PBEsol gives dhcp Al a ρ of 2.759 g/cm³, an average nearest-neighbor distance ⟨dNN⟩ of 2.836 Å, a length of lattice vector a of 2.836 Å, a cell length c of 9.326 Å and a mean Al-site bond distance (CN = 12) of 2.843 Å. As measured, Al (cubic, Fm-3m) has a density of 2.7 g/cm³ (293 K). PBE predicts that TaAs [P-6m2] has a ρ of 12.05 g/cm³, an average nearest-neighbor distance ⟨dNN⟩ of 2.633 Å, a length of lattice vector a of 3.417 Å, a cell length c of 3.487 Å and a mean As-site bond distance (CN = 6) of 2.633 Å. PBE gives Ag2BiCu7Sn2 [P3m1, No. 156] a ρ of 9.354 g/cm³, an average nearest-neighbor distance ⟨dNN⟩ of 2.689 Å, a length of lattice vector a of 4.511 Å, a cell length c of 11.15 Å and a mean Bi-site bond distance (CN = 14) of 2.999 Å. r2SCAN gives AgGeLiS3 [P2_1, No. 4] a ρ of 3.697 g/cm³, an average nearest-neighbor distance ⟨dNN⟩ of 2.282 Å, a length of lattice vector a of 6.769 Å, a unit-cell edge length b of 6.288 Å, a cell length c of 6.864 Å and an angle between the a and c axes of the conventional cell of 119.3 °. PBE gives AsIn5NP3 [Cc, No. 9] (Cc configuration, 47% heteroatomic pairs) a ρ of 5.106 g/cm³, an average nearest-neighbor distance ⟨dNN⟩ of 2.437 Å, a length of lattice vector a of 7.088 Å, a unit-cell edge length b of 20.73 Å, a cell length c of 7.087 Å and an angle between the a and c axes of the conventional cell of 109.2 °. PBEsol gives GeNb2O6 [R3, No. 146] a ρ of 4.885 g/cm³, an average nearest-neighbor distance ⟨dNN⟩ of 1.904 Å, a length of lattice vector a of 10.45 Å, a cell length c of 11.47 Å and a mean radius of the first coordination shell around the germanium site of 2.559 Å. PBE predicts that KCuTeN2 [P-4m2] has a ρ of 4.321 g/cm³, an average nearest-neighbor distance ⟨dNN⟩ of 2.358 Å, a length of lattice vector a of 4.022 Å, a cell length c of 6.137 Å and a mean Te-site bond distance (CN = 4) of 2.213 Å. PBE gives CdMgO4Zn2 [P1, No. 1] (P1 configuration, 47% heteroatomic pairs) a ρ of 5.141 g/cm³, an average nearest-neighbor distance ⟨dNN⟩ of 2.017 Å, a length of lattice vector a of 6.363 Å, a unit-cell edge length b of 6.771 Å and a cell length c of 7.977 Å.